r2SCAN molecular dynamics gives the recoil ejection of SiF2 from the surface of clean Si(100)-p(2×2) buckled-dimer surface after addition of 5.1 HF per nm² (T = 0 K, supercell area 1.18 nm², one trajectory following a 5.607 eV outward normal recoil of the whole SiF2 species, with its Si atom 1.37 Å deeper than the topmost atom and 2 Si–Si bonds to the surface) a kinetic energy of the SiF2 along the normal (at 13.3 fs) of 4.76 eV, a kinetic energy of the SiF2 along the normal (at 28.3 fs) of 3.13 eV, a kinetic energy of the SiF2 along the normal (at 47.8 fs) of 1.47 eV, a kinetic energy of the SiF2 along the normal (at 83.8 fs) of 0.23 eV, a kinetic energy of the SiF2 along the normal (at 155.8 fs) of 0.20 eV and a kinetic energy of the SiF2 along the normal (at 220.3 fs) of 0.21 eV.